Calculations on Ag3Cu3Sn2 in Pm with DFT (LDA) yield a cell volume per atom of 15.6 Å³ per atom.

With DFT (LDA), we obtain for orthorhombic Pb4SSeTe2 in No. 69 a ΔE relative to the Pmm2 configuration of -2.194 meV per atom.